Simulation summary

Crystal, Symmetry, Method, Atomic volume [Å3/atom]
rhombohedral Ca2NaKBr6, No. 146, PET-OMAD-S (machine-learned potential), 32.4